DFT results

r2SCAN meta-GGA gives La6Ru2Au (C2/m) a permittivity at 633 nm (ε1) of -1.5 and a permittivity at 633 nm (ε2) of 22.

r2SCAN meta-GGA predicts that Lu3TaO7 (Pnma) has a hole mass (along b) of 1.2 m_e, a hole mass (along c) of 3.6 m_e and a hole mass (along a) of 5.1 m_e.

r2SCAN meta-GGA gives IrZr6Se2 (P-62m) an elastic constant (C11) of 210 GPa, an elastic constant (C12) of 89.6 GPa, an elastic constant (C13) of 93.3 GPa, an elastic constant (C33) of 209 GPa and an elastic constant (C44) of 75.9 GPa.

r2SCAN+rVV10 predicts that GaPbRbTe3 (Cmcm) has a mean Bader basin volume (Rb) of 29.9 Å³, a mean Bader basin volume (Pb) of 26.4 Å³, a mean Bader basin volume (Ga) of 18.2 Å³ and a mean Bader basin volume (Te) of 47.3 Å³.